| compound | symmetry | system | functional | vacuum work function [eV] |
|---|---|---|---|---|
| V₅Cr | Cmmm | (100) facet, 4.1 Å film | GGA-PBEsol | 4.67 |